Formula & Symmetry & System & Functional & Result \\
\hline
2H-TaS$_2$ & - & +1.5% biaxial strain in the (0001) plane & HSE06+D3(BJ) & lowest optical-branch frequency at the BZ center (negative for an imaginary mode) 34.70 cm^-1 \\
Hf$_3$Sb$_2$ & R$\bar{3}$m, rhombohedral & - & MACE-MPA-0 (machine-learned potential) & lowest optical-branch frequency at the BZ center (negative for an imaginary mode) 23.84 cm^-1 \\
ordered GaP$_{0.8}$Sb$_{0.2}$ & Cm, monoclinic & - & GGA-PBEsol & lowest optical-branch frequency at the BZ center (negative for an imaginary mode) 55.00 cm^-1 \\
CuAgGeS2Te & Cm & -1.5% biaxial strain in the (010) plane & PET-MAD-S 1.6 (machine-learned potential) & lowest optical-branch frequency at the BZ center (negative for an imaginary mode) 33.80 cm^-1 \\
Sc3AlN4 & Pmmn & - & GGA-PBEsol & lowest optical-branch frequency at the BZ center (negative for an imaginary mode) 89.23 cm^-1; mean phonon thermal conductivity κ$_{ph}$ at a temperature of 300 K 10.84 W m⁻¹ K⁻¹; direction-averaged lattice contribution to the thermal conductivity at 300 K with every element isotopically pure 10.85 W m⁻¹ K⁻¹ \\
TiCrRu5Ir & #38 & - & r²SCAN & lowest optical-branch frequency at the BZ center (negative for an imaginary mode) 103.2 cm^-1 \\
GaB$_2$P$_2$Sb & P3m1, trigonal & - & HSE & lowest optical-branch frequency at the BZ center (negative for an imaginary mode) 90.44 cm^-1 \\
NbCr$_2$Si & Ama2, orthorhombic & - & GGA-PBEsol & lowest optical-branch frequency at the BZ center (negative for an imaginary mode) 182.4 cm^-1 \\
ordered Ge$_{0.75}$Si$_{0.25}$ & Pmma, orthorhombic & -1.5% biaxial strain in the (010) plane & Tersoff (force field) & lowest optical-branch frequency at the BZ center (negative for an imaginary mode) 101.7 cm^-1 \\
SiH$_3$Cl & Pmn2$_1$, orthorhombic & - & HSE06+D3 & lowest optical-branch frequency at the BZ center (negative for an imaginary mode) 55.77 cm^-1 \\
COS & R3m, rhombohedral & - & MACE-MPA-0+D3(BJ) (machine-learned potential) & lowest optical-branch frequency at the BZ center (negative for an imaginary mode) 103.3 cm^-1 \\
LaBi2O4Br & P4/mmm & +1.6% uniaxial strain along [100] & r²SCAN & lowest optical-branch frequency at the BZ center (negative for an imaginary mode) 49.14 cm^-1; mean electronic dielectric constant ε$_∞$ 5.479; zero-frequency electronic refractive index (directional average) 2.341 \\